ZrSi₂ in No. 63, C49 phase (c < a < b setting), (010)[100] shear, remaining stress components relaxed to zero / r²SCAN / true stress in shear at 1.4% strain: 1.62 GPa / true stress in shear at 3.5% strain: 4.01 GPa / true stress in shear at 7% strain: 7.76 GPa / true stress in shear at 10.5% strain: 11.0 GPa / true stress in shear at 14% strain: 13.6 GPa / true stress in shear at 17.5% strain: 15.3 GPa
HfB2 in P6/mmm, AlB2-type structure, in shear on (0001) along [1-100], other stresses relaxed / RPBE / true stress in shear at 21% strain: 37.9 GPa
Ru₂Al₃ in No. 139, Os₂Al₃-type, (010)[100] shear, other stress components relaxed / r²SCAN (remark: past the first instability in r2SCAN) / true stress in shear at 35% strain: 20.6 GPa
AlN in No. 186, ordered alloy formed by replacing 1 out of every 4 Al atoms with B, wz-Al₃BN₄, charge-neutral, SG Cm, B in fully occupied (0001) layers, shear loading on (101̄0) along [1̄21̄0], remaining stresses relaxed / RPBE (remark: the cell distorts with no load, and only one orientation of that was followed; B has broken a bond, so the cell is no longer wurtzite) / true stress in shear at 1.4% strain: 1.17 GPa / true stress in shear at 3.5% strain: 2.90 GPa / true stress in shear at 7% strain: 5.58 GPa / true stress in shear at 10.5% strain: 7.84 GPa / true stress in shear at 14% strain: 9.60 GPa / true stress in shear at 17.5% strain: 10.7 GPa
VSi2 in P6222, C40 structure, in shear on (11-21) along [-12-1-3], other stresses relaxed / GGA-PBEsol / true stress in shear at 1.4% strain: 2.15 GPa / true stress in shear at 3.5% strain: 5.33 GPa / true stress in shear at 7% strain: 10.4 GPa / true stress in shear at 10.5% strain: 14.9 GPa / true stress in shear at 14% strain: 18.6 GPa / true stress in shear at 17.5% strain: 21.3 GPa
AlAs in No. 216, (001)[100] shear loading, all other σ_ij = 0 / r²SCAN / true stress in shear at 21% strain: 11.7 GPa / true stress in shear at 24.5% strain: 13.0 GPa / true stress in shear at 28% strain: 14.0 GPa / true stress in shear at 31.5% strain: 14.7 GPa / true stress in shear at 35% strain: 14.6 GPa / true stress in shear at 38.5% strain: 2.55 GPa
TiN in Fm-3m, in shear on (111) along [1-10], other stresses relaxed / RPBE (remark: past the first instability in r2SCAN) / true stress in shear at 21% strain: 28.7 GPa / true stress in shear at 24.5% strain: 29.1 GPa / true stress in shear at 28% strain: 28.2 GPa
NbAl3 in I4/mmm, D022 structure, in shear on (010) along [100], other stresses relaxed / r²SCAN / true stress in shear at 1.4% strain: 2.09 GPa / true stress in shear at 3.5% strain: 5.19 GPa / true stress in shear at 7% strain: 10.2 GPa / true stress in shear at 10.5% strain: 14.7 GPa / true stress in shear at 14% strain: 18.7 GPa / true stress in shear at 17.5% strain: 22.0 GPa
BN in P63mc, wurtzite structure, in shear on (10-10) along [-12-10], other stresses relaxed / r²SCAN / true stress in shear at 21% strain: 69.7 GPa / true stress in shear at 22.8% strain: 70.7 GPa / true stress in shear at 23.6% strain: 69.3 GPa
HfO₂ in No. 29, polar o-phase (b < c < a setting), (110)[001] shear, remaining stresses relaxed / r²SCAN / true stress in shear at 9.2% strain: 7.06 GPa
CeO2 in Fm-3m, fluorite-type structure, in shear on (001) along [100], other stresses relaxed / GGA-PBEsol / true stress in shear at 1.4% strain: 0.83 GPa / true stress in shear at 3.5% strain: 2.07 GPa / true stress in shear at 7% strain: 4.13 GPa / true stress in shear at 10.5% strain: 6.18 GPa / true stress in shear at 14% strain: 8.20 GPa / true stress in shear at 17.5% strain: 10.1 GPa
GaSb in No. 216, (111)[112̄] shear loading, all other σ_ij = 0 / r²SCAN / true stress in shear at 1.4% strain: 0.39 GPa / true stress in shear at 3.5% strain: 0.95 GPa / true stress in shear at 7% strain: 1.79 GPa / true stress in shear at 10.5% strain: 2.51 GPa / true stress in shear at 14% strain: 3.10 GPa / true stress in shear at 17.5% strain: 3.54 GPa
BeTe in No. 216, (111)[1̄1̄2] shear loading, all other σ_ij = 0 / GGA-PBEsol / true stress in shear at 34.1% strain: 10.8 GPa / true stress in shear at 35% strain: 10.4 GPa
GaAs in No. 216, ordered alloy formed by replacing 1 out of every 8 Ga atoms with Cd, cell formula Ga₇CdAs₈, SG F4̄3m, charge 0, shear plane (111), shear direction [112̄], other σ_ij = 0 / RPBE / true stress in shear at 1.4% strain: 0.29 GPa / true stress in shear at 3.5% strain: 0.73 GPa / true stress in shear at 7% strain: 1.44 GPa / true stress in shear at 10.5% strain: 2.13 GPa / true stress in shear at 14% strain: 2.74 GPa / true stress in shear at 17.5% strain: 3.28 GPa
InP in No. 216, ordered alloy formed by replacing 1 out of every 8 In atoms with Cd, cell formula In₇CdP₈, SG F4̄3m, charge 0, shear plane (111), shear direction [112̄], other σ_ij = 0 / r²SCAN / true stress in shear at 42% strain: 4.40 GPa / true stress in shear at 45.5% strain: 4.36 GPa
VAl₃ in No. 139, D0₂₂, ideal shear in the (001)[010] system, relaxed (other stresses zero) / r²SCAN (remark: past the first instability in r2SCAN) / true stress in shear at 24.5% strain: 19.5 GPa / true stress in shear at 26.8% strain: 19.8 GPa / true stress in shear at 28% strain: 19.8 GPa / true stress in shear at 29.8% strain: 19.3 GPa
AuAl₂ in No. 225, cubic fluorite, shear plane (001), shear direction [110], all other σ_ij = 0 / RPBE / true stress in shear at 1.4% strain: 0.65 GPa / true stress in shear at 3.5% strain: 1.56 GPa / true stress in shear at 7% strain: 3.24 GPa / true stress in shear at 10.5% strain: 4.98 GPa
TiAl3 in I4/mmm, D022 structure, in shear on (010) along [100], other stresses relaxed / GGA-PBEsol / true stress in shear at 1.4% strain: 1.88 GPa / true stress in shear at 3.5% strain: 4.68 GPa / true stress in shear at 7% strain: 9.12 GPa / true stress in shear at 10.5% strain: 13.1 GPa / true stress in shear at 14% strain: 16.4 GPa / true stress in shear at 17.5% strain: 18.8 GPa
Si in No. 227, ordered alloy formed by replacing 1 out of every 16 Si atoms with N, cell formula Si₁₅N, SG R3m, charge 0, shear plane (111), shear direction [112̄], other σ_ij = 0 / GGA-PBEsol (remark: the structure may change to another form before the highest stress; the cell distorts with no load, and only one orientation of that was followed) / true stress in shear at 11.8% strain: 1.86 GPa / true stress in shear at 15.3% strain: 2.56 GPa / true stress in shear at 18.8% strain: 3.10 GPa / true stress in shear at 22.3% strain: 3.49 GPa / true stress in shear at 25.8% strain: 3.79 GPa / true stress in shear at 29.3% strain: 3.93 GPa
CuZn in Pm-3m, in shear on (112) along [-1-11], other stresses relaxed / RPBE (remark: so low a stress is rough, and there may be a later peak) / true stress in shear at 1.4% strain: 0.13 GPa / true stress in shear at 2.4% strain: 0.23 GPa / true stress in shear at 3% strain: 0.27 GPa / true stress in shear at 3.5% strain: 0.30 GPa / true stress in shear at 4.4% strain: 0.32 GPa / true stress in shear at 4.9% strain: 0.34 GPa
Mo₅Si₃ in No. 140, W₅Si₃-type, (110)[001] shear, other stress components relaxed / RPBE / true stress in shear at 21% strain: 15.2 GPa / true stress in shear at 24.5% strain: 15.4 GPa / true stress in shear at 26.2% strain: 15.6 GPa / true stress in shear at 28% strain: 15.4 GPa / true stress in shear at 28.9% strain: 15.2 GPa
ZrS₂ in No. 164, 1T, (0001)[1̄100] shear, other stresses relaxed / rev-vdW-DF2 (remark: the indices depend on the axes' setting, which may be turned 180° about c from the usual one) / true stress in shear at 17.5% strain: 0.78 GPa
FeAl in No. 221, (112)[1̄1̄1] shear loading, all other σ_ij = 0 / GGA-PBEsol (remark: past the first instability in r2SCAN) / true stress in shear at 10.5% strain: 8.02 GPa / true stress in shear at 14% strain: 10.0 GPa / true stress in shear at 17.5% strain: 11.7 GPa / true stress in shear at 21% strain: 12.7 GPa / true stress in shear at 22.8% strain: 12.3 GPa / true stress in shear at 24.5% strain: 11.5 GPa
Au in No. 225, (111)[11̄0] shear loading, all other σ_ij = 0 / GGA-PBEsol (remark: so low a stress is rough, and there may be a later peak) / true stress in shear at 17.5% strain: 0.56 GPa